Simulation summary

- LuBi, (001)-oriented film, ~12 Å thick, outermost Bi replaced by As: DFT (PBE) work function 3.72 eV
- MgGdGa (10-10) (P-62m, no. 189), 18.8 Å thick layer: r2SCAN meta-GGA work function 3.16 eV
- ThCu2Si2 (100) (I4/mmm, no. 139), 4.1 Å thick layer: DFT (PBEsol) work function 4.08 eV
- Hf2Pd, (100)-oriented film, ~8 Å thick, outermost Pd replaced by Ag: DFT (PBEsol) work function 3.57 eV
- FeCoNi (100) (I4mm, no. 107), 4.9 Å thick layer: DFT (PBEsol) work function 4.57 eV
- L10 FePd (P4/mmm), (110) surface, 5.7 Å film: AM05 work function 4.39 eV
- In2PAs (R-3m), (11-20) surface, 5.9 Å film: DFT-LDA work function 4.70 eV
- L11 PtPd (11-20), 7.0 Å thick layer: DFT (PBE) work function 4.85 eV